First-principles data

- step in which adsorbed RuHOF3 and adsorbed H react to give adsorbed RuOF3 and adsorbed H2 on Ru(0001): rev-vdW-DF2 (remark: further bonds break past the saddle) TS Ru···H distance (bond cleavage) 2.98 Å, H–H distance at the transition state (forming bond) 1.15 Å, rigid-slab imaginary frequency at the first-order saddle point, given as a positive number 750 cm-1, transition-state net Bader charge of the adsorbate -1.52 e, ΔE_ZPE‡ for the forward reaction -0.08 eV
- elementary step RuH(PF3)2* → Ru(PF3)2* + H* on the Ru/Si-terminated (110) surface of RuSi in the CsCl structure type: rev-vdW-DF2 TS Ru···H distance (bond cleavage) 2.87 Å, rigid-slab imaginary frequency at the first-order saddle point, given as a positive number 73 cm-1, transition-state net Bader charge of the adsorbate -0.77 e, ΔE_ZPE‡ for the forward reaction -0.08 eV